Computed values

At the r²SCAN level, RbKCl2 (rubidium potassium chloride) in P4/mmm (+0.5% uniaxial strain along [100]) shows a computed band gap of 5.61 eV.